Calculated properties

When a N substitutional on O in antiferroelectric lead zirconium oxide (4f site, 2-fold Zr coordination, mean distance 2.05 Å) is calculated with r2SCAN (remark: this charge state isn't settled), the nearest-neighbour distance d_NN of N (neighbour: O), charge +5 is 1.30 angstrom, the displacement of N from the lattice site in charge state +5 is 1.65 angstrom, the nearest-neighbour distance d_NN of N (neighbour: O), charge +2 is 1.37 angstrom, the displacement of N from the lattice site in charge state +2 is 0.67 angstrom, the nearest-neighbour distance d_NN of N (neighbour: Zr), charge -1 is 2.08 angstrom and the displacement of N from the lattice site in charge state -1 is 0.21 angstrom.
We ran r2SCAN on N on O's site in Dy2O3 (Ia-3) and found that its nearest-neighbour distance d_NN of N (neighbour: O), charge +4 is 1.36 angstrom and its displacement of N from the lattice site in charge state +4 is 2.17 angstrom.